First-principles data

Task: estimate the r²SCAN result for the (110) surface of Ni2 Ti3 (P4/mmm) (8.4-Å-thick slab).
Answer: average nearest-neighbor distance 2.462 angstrom, distance between the top and bottom atomic planes of the slab 6.997 angstrom and minimum nearest-neighbour distance 2.371 angstrom